We ran r2SCAN on Cs3SiF7 (100) (space group P4/mbm) and found that its E_surf is 0.19 J/m^2.

We ran r²SCAN+rVV10 on PbTe2 (101) (space group I4/mcm) and found that its E_surf is 0.39 J/m^2.

We ran r2SCAN on the (20-1) surface of Hf3CuSi3 (space group C2/m) and found that its E_surf is 1.88 J/m^2.

We ran r²SCAN+rVV10 on the (100) surface of SnSbSe (space group C2/m) and found that its E_surf is 0.20 J/m^2.

We ran r2SCAN on the (11-20) surface of ZnMnSe2 (space group R3m) and found that its E_surf is 0.46 J/m^2.

We ran r2SCAN on a (111)-oriented surface of InOF (indium oxide fluoride) (space group Fddd) and found that its E_surf is 1.03 J/m^2.

We ran r2SCAN on Y4RuGa12 (100) (space group Im-3m) and found that its E_surf is 1.21 J/m^2.

We ran r2SCAN on ScNi5 (11-20) (space group P6/mmm) and found that its E_surf is 2.18 J/m^2.

We ran r2SCAN on the (210) surface of half-Heusler TiPdSn (space group F-43m) and found that its E_surf is 1.72 J/m^2.

We ran r²SCAN+rVV10 on CaB2C2 (103) (space group I4/mcm) and found that its E_surf is 1.69 J/m^2.

When the (211) surface of YZrFe4 (space group F-43m) is calculated with r2SCAN, the E_surf is 2.00 J/m^2.

We ran r2SCAN on Ti10OsSb5 (321) (space group I422) and found that its E_surf is 1.52 J/m^2.

We ran r2SCAN on TaRu3 (20-23) (space group P-6m2) and found that its E_surf is 2.74 J/m^2.

We ran r²SCAN+U on FeCrTeO6 (110) (space group P4_2nm) and found that its E_surf is 1.21 J/m^2.

We ran r²SCAN+rVV10 on BaZn(CO3)2 (10-14) (space group R3) and found that its E_surf is 0.54 J/m^2.

We ran r2SCAN on CsCl-type YAl (110) and found that its E_surf is 1.14 J/m^2.